DFT results

orthorhombic BaGa2AlGe in Imm2 by r2SCAN -> Ba 5d partial density of states at the Fermi level per eV per Ba atom 0.28, Ga 4s partial density of states at the Fermi level per eV per Ga atom 0.067, Ga 4p partial density of states at the Fermi level per eV per Ga atom 0.17, Al 3p partial density of states at the Fermi level per eV per Al atom 0.18, Ge 4s partial density of states at the Fermi level per eV per Ge atom 0.067, Ge 4p partial density of states at the Fermi level per eV per Ge atom 0.15
orthorhombic ScIrGe2 in Immm by r2SCAN -> Sc 3d partial density of states at the Fermi level per eV per Sc atom 0.53, Ir 5d partial density of states at the Fermi level per eV per Ir atom 0.31, Ge 4s partial density of states at the Fermi level per eV per Ge atom 0.021, Ge 4p partial density of states at the Fermi level per eV per Ge atom 0.19
monoclinic Li3PaU2Se6 in C2/m by r2SCAN -> Pa 6d partial density of states at the Fermi level per eV per Pa atom 0.22, Pa 5f partial density of states at the Fermi level per eV per Pa atom 2.32, U 6d partial density of states at the Fermi level per eV per U atom 0.45, U 5f partial density of states at the Fermi level per eV per U atom 0.49, Se 4p partial density of states at the Fermi level per eV per Se atom 0.059
triclinic CePa9O20 in P-1 by r2SCAN -> Ce 5d partial density of states at the Fermi level per eV per Ce atom 0.044, Ce 4f partial density of states at the Fermi level per eV per Ce atom 0.16, Pa 6d partial density of states at the Fermi level per eV per Pa atom 0.027, Pa 5f partial density of states at the Fermi level per eV per Pa atom 0.46, O 2p partial density of states at the Fermi level per eV per O atom 0.010
cubic Dy4Ir7Ge6 in Im-3m by r2SCAN -> Dy 5d partial density of states at the Fermi level per eV per Dy atom 0.35, Ir 5d partial density of states at the Fermi level per eV per Ir atom 0.35, Ge 4s partial density of states at the Fermi level per eV per Ge atom 0.008, Ge 4p partial density of states at the Fermi level per eV per Ge atom 0.12
hexagonal YSc2Ga6 in P6/mmm by r2SCAN -> Y 4d partial density of states at the Fermi level per eV per Y atom 0.54, Sc 3d partial density of states at the Fermi level per eV per Sc atom 0.70, Ga 4s partial density of states at the Fermi level per eV per Ga atom 0.020, Ga 4p partial density of states at the Fermi level per eV per Ga atom 0.18
tetragonal PtCuZn2 in I4/mmm by r2SCAN -> Pt 5d partial density of states at the Fermi level per eV per Pt atom 0.21, Cu 3d partial density of states at the Fermi level per eV per Cu atom 0.12, Zn 3d partial density of states at the Fermi level per eV per Zn atom 0.007
orthorhombic Y5Mg13Cu5 in Cmcm by r2SCAN -> Y 4d partial density of states at the Fermi level per eV per Y atom 1.22, Cu 3d partial density of states at the Fermi level per eV per Cu atom 0.071
orthorhombic SrMgN in Cmcm by r2SCAN+rVV10 -> Sr 4d partial density of states at the Fermi level per eV per Sr atom 0.55, N 2p partial density of states at the Fermi level per eV per N atom 0.078
monoclinic Ca2InBiAs in P21/m by r2SCAN+rVV10 -> Ca 3d partial density of states at the Fermi level per eV per Ca atom 0.10, In 5s partial density of states at the Fermi level per eV per In atom 0.075, In 5p partial density of states at the Fermi level per eV per In atom 0.19, Bi 6s partial density of states at the Fermi level per eV per Bi atom 0.028, Bi 6p partial density of states at the Fermi level per eV per Bi atom 0.28, As 4s partial density of states at the Fermi level per eV per As atom 0.003
Sc6MnCo5 in Immm by r2SCAN -> Sc 3d partial density of states at the Fermi level per eV per Sc atom 0.31, Mn 3d partial density of states at the Fermi level per eV per Mn atom 0.091, Co 3d partial density of states at the Fermi level per eV per Co atom 0.14
tetragonal CaCuGa2Al in I-4m2 by r2SCAN -> Ca 3d partial density of states at the Fermi level per eV per Ca atom 0.31, Cu 3d partial density of states at the Fermi level per eV per Cu atom 0.14, Ga 4s partial density of states at the Fermi level per eV per Ga atom 0.024, Ga 4p partial density of states at the Fermi level per eV per Ga atom 0.47, Al 3p partial density of states at the Fermi level per eV per Al atom 0.24
orthorhombic Y6Ru2Bi in Immm by r2SCAN -> Y 4d partial density of states at the Fermi level per eV per Y atom 0.72, Ru 4d partial density of states at the Fermi level per eV per Ru atom 0.36, Bi 6s partial density of states at the Fermi level per eV per Bi atom 0.012, Bi 6p partial density of states at the Fermi level per eV per Bi atom 0.087
orthorhombic Y2Fe3Si5 in Ibam by r2SCAN -> Y 4d partial density of states at the Fermi level per eV per Y atom 0.24, Fe 3d partial density of states at the Fermi level per eV per Fe atom 0.55, Si 3p partial density of states at the Fermi level per eV per Si atom 0.11
HgGeSe in C2/m by r2SCAN+rVV10 -> Hg 5d partial density of states at the Fermi level per eV per Hg atom 0.002, Ge 4s partial density of states at the Fermi level per eV per Ge atom 0.031, Ge 4p partial density of states at the Fermi level per eV per Ge atom 0.10, Se 4p partial density of states at the Fermi level per eV per Se atom 0.061
rhombohedral Mg4NiPd3 in R-3m by r2SCAN -> Ni 3d partial density of states at the Fermi level per eV per Ni atom 0.83, Pd 4d partial density of states at the Fermi level per eV per Pd atom 0.24